formula & system & functional & remark & result \\
\hline
monoclinic hafnium dioxide & S$_{\mathrm{O}}$–H$_{\mathrm{i}}$, charge 0, spin 1/2, on the O site with 3 Hf at a mean 2.08 Å, about C1 symmetry, nucleus: O with 3 Hf at 2.05 to 2.13 Å and 1 H at 2.20 Å, 2.2 Å from the atom with the most spin & DFT-HSE06 & this charge is never the stable one & ¹⁷O isotropic hyperfine coupling constant -23.2 MHz; anisotropic ¹⁷O hyperfine coupling constant b (A∥ = a + 2b) -6.85 MHz; oxygen-17 quadrupole coupling constant (QCC) 1.13 MHz; asymmetry parameter η 0.54; spin-up minus spin-down electron count in the atom's Voronoi cell 0.039 electrons; atomic s spin population ρ$_s$ (PAW sphere) 0.003 electrons \\
α-aluminium oxide & Li$_{\mathrm{Al}}$ defect, charge -1, spin 1/2, about C1 symmetry, nucleus: O with 3 Al at 1.80 to 1.86 Å and 1 Li at 2.23 Å, 2.69 Å from the atom with the most spin & DD-PBE0 on HSE06 geometries & - & ¹⁷O isotropic hyperfine coupling constant -4.41 MHz; anisotropic ¹⁷O hyperfine coupling constant b (A∥ = a + 2b) -4.20 MHz; oxygen-17 quadrupole coupling constant (QCC) 3.67 MHz; spin-up minus spin-down electron count in the atom's Voronoi cell 0.021 electrons \\